crystal, symmetry, system, method, remark, result
carborundum, "P6₃mc, hexagonal", "phosphorus on the silicon sublattice at a threading edge dislocation with b = 1/3⟨11-20⟩, 4H crystal, dislocation running along [0001], b = 1/3⟨11-20⟩, plane of glide (11̄00), energetically preferred core of those found, line coverage of one defect per 10.1 Å", r2SCAN, -, "shortest interatomic distance from P in the bulk crystal (charge state +1) 1.82 angstrom; net charge on the phosphorus atom from Löwdin population analysis, for the bulk defect with total charge +1 1.30 e"
SiO2 on Si0.75Ge0.25(001) strained to Si, -, Si atom (bonded to 1 H at 1.56 Å and 3 Si at 2.33 to 2.34 Å; bonded to the added H; 7.7 Å into the Si0.75Ge0.25 from the interface) at interstitial H (charge +1; 6.8 Å into the Si0.75Ge0.25 from the interface) in a stack, HSE06 ΔSCF, atoms' shifts narrowly missed their lab check; one small model of the interface; the alloy is an ordered stand-in; the frozen core made Si's shifts 12% too large in test molecules, Si 2p XPS peak shift towards higher binding energy from the mean peak position inside defect-free Si₀.₇₅Ge₀.₂₅ 0.93 eV
amorphous oxide of In and Ga in the atomic ratio 2:1, -, "O atom (bonded to 3 In at 2.08 to 2.10 Å), quenched sample no. 5, free of defects", r2SCAN with semicore states, such values missed their lab check; a learned potential made the glass, ¹⁷O quadrupole coupling C_Q (eQV_zz/h) 4.44 MHz
cubic BAs, F-43m, "Cr on B's site, net spin 3 μB at charge 0 and 4 μB at charge -1", HSE06, "the carrier changes its orbital on the way; such barriers missed their lab check, and real ones can be far lower", "activation barrier for capture of an electron at charge 0, Marcus model 0.44 eV; Marcus hole-capture barrier, q = -1 1.40 eV"
α-aluminium oxide, "R3̄c, rhombohedral", "complex formed by a H interstitial and Ca replacing Al, charge -1, spin 1/2, about C1 symmetry, nucleus: O with 4 Al at 1.86 to 2.01 Å and 1 H at 2.01 Å, 2.01 Å from the atom with the most spin", HSE06, this charge is never the stable one, isotropic ¹⁷O HFCC -42.8 MHz; uniaxial hyperfine constant b of the oxygen-17 nucleus (A∥ = a + 2b) -9.96 MHz; quadrupolar coupling constant χ of oxygen-17 2.12 MHz; electric field gradient asymmetry parameter 0.48; integrated spin magnetization in the atom's Voronoi volume 0.054 electrons; s-orbital spin population in the atom's PAW sphere 0.005 electrons
a-InGaZnO₄ at a surface coverage of 6.9 OH/nm², -, "reaction O-H* + GaEt3 → O-GaEt2* + C2H6 (first ligand exchange), A_cell = 1.16 nm²", rev-vdW-DF2//r2SCAN+rVV10, not checked against measurements; one patch of a glass that a learned potential made, "reactant Ead (negative for exothermic adsorption) -1.29 eV; energy of reaction ΔEr (reactants and products both separated) -2.12 eV; ΔE from infinitely separated reactants to infinitely separated products for the best of the sites tested -2.17 eV; ΔE (separated reactants → adsorbed products, before desorption) -2.37 eV; volatile by-product desorption energy 0.26 eV"
clean Si-Co-Si trilayer-terminated CoSi₂(111), -, "Cl atom (in Cl5W; bonded to W; Cl-W 2.27 Å; one of 2 alike) of reacted WCl6 (split into Cl5W (on Co and Si) and Cl (on Si)), adsorbed at an areal density of 0.91/nm²", RPBE ΔSCF on r2SCAN+rVV10 geometries, not checked against measurements; other products may be lower, ΔBE(Cl 2p3/2) vs. Cl bonded to W in WCl₆(g) (adsorbate-free surface work function Φ added) -2.46 eV
amorphous oxide of In and Zn in the atomic ratio 5:1, -, "O atom (bonded to 3 In; 2.85 Å from the defect) at interstitial H (charge +1; as a hydroxyl; nearest metals In at 2.5 Å, In at 2.6 Å, In at 2.7 Å, In at 2.8 Å and Zn at 2.9 Å)", HSE06 on r2SCAN geometries, such values missed their lab check; a learned potential made the glass, ¹⁷O quadrupole coupling C_Q (eQV_zz/h) 5.90 MHz
Ga dangling bond back-bonded to three N atoms near the HfO₂/GaN(0001) interface, -, "0.7 Å into the GaN from interface 1, the Ga face, (0001), of GaN against HfO2, total charge 0, reaction: Ga-H → bare Ga + H on a nearby anion", r2SCAN + transition-state theory with a kT/h prefactor, one path at one site in one model; not checked against measurements, "common logarithm of the forward rate coefficient in s⁻¹, with zero-point correction, at 125 °C -12.9; common logarithm of the forward rate coefficient in s⁻¹, with zero-point correction, at 400 °C -2.1"
a-In–Ga–Zn–O with cation ratio In:Ga:Zn = 1:4:1, -, "O vacancy holding one H (charge 0; as H on metal; the missing O was bonded to 1 In and 2 Ga; nearest metals Ga at 1.7 Å, Ga at 1.9 Å, In at 2.4 Å, Ga at 3.4 Å and Zn at 3.5 Å)", HSE06 on r2SCAN geometries, not checked against measurements; a learned potential made the glass; it may ionize in a larger cell; this form is never the stable one in HSE06, "rms width of the whole ESR spectrum from In, Ga and H hyperfine coupling 130.4 mT; RMS field spread σB of the whole In, Ga and H EPR hyperfine pattern about its center of gravity (largest single-nucleus contribution excluded) 42.1 mT; spin-density participation ratio normalised to a cell of about 170 atoms 0.023"
polar orthorhombic Hf₀.₅Zr₀.₅O₂ (space group Pca2_1) with 3.12% of the cations replaced by Si and 3.12% by Ce, -, "σ = 0, single SQS configuration, Hf₁₅Zr₁₅SiCeO₆₄", HSE06, not checked against measurements, "Hill-averaged bulk modulus 208 GPa; Hill shear modulus, GH 106 GPa"
V_GaH_2 complex near the Al₂SiO₅/GaN(0001) interface, -, "3.5 Å deep in GaN, interface 1, Ga-face (0001) GaN/Al₂SiO₅", HSE06, one site in one model; the defect moves or rebonds away from this site; includes a wider rearrangement of the stack; not checked against measurements, binding energy (positive if bound) relative to 2 separate atoms of interstitial H 5.1 Å into the GaN (Fermi level at mid-gap of GaN) 5.98 eV
Zr₂Al₂O₇ (amorphous), -, "one H2 molecule, at one cell's bottleneck, in a ring of 3 Al, 1 Zr and 4 O atoms, centred 1.64 Å from the nearest atom of the undisturbed glass, closest contact H to O 1.76 Å", PBE0-D3(BJ) on r2SCAN+rVV10 geometries, "not checked against measurements; a learned potential made the glass; for the intact gas, which may also react with the glass; a lower path may be missing", energy barrier for permeation from the gas phase to the highest saddle point on the most favourable path through the glass 2.02 eV; migration barrier from the lowest-energy site to the highest saddle point on the most favorable path through the glass 1.98 eV
monoclinic zirconium oxide, -, "complex formed by N replacing O and Ca replacing Zr, charge +2, spin 1/2, on the O site with 3 Zr at a mean 2.09 Å, about C1 symmetry, nucleus: Ca with 6 O at 2.17 to 2.37 Å and 1 N at 2.94 Å, part of the defect, 2.94 Å from the atom with the most spin", HSE06, the isotropic part lacks core polarization, ⁴³Ca principal hyperfine constant A1 (smallest in magnitude) 0.15 MHz; ⁴³Ca hyperfine tensor eigenvalue of intermediate absolute value 0.65 MHz; Ca-43 hyperfine principal value with the largest modulus 0.67 MHz
BN, F-43m, "Si on B's site next to a vacancy of B, charge -2, atom: Si with 4 N at 1.61 to 1.74 Å, part of the defect", PBEsol ΔSCF on r2SCAN geometries, such values missed their lab check; the frozen core may make Si's shifts 10 to 20% too large, Si 2p core-level shift with respect to Si_B in the +1 charge state -2.40 eV
Cu-for-Ru substitution at the Σ7 [1̄11] (321) symmetrical tilt GB of RuAl (CsCl prototype), -, segregant areal density 1.0 nm^-2, r2SCAN, not checked against measurements, "segregation energy at the most favourable site relative to the corresponding bulk RuAl site, negative if bound -0.57 eV"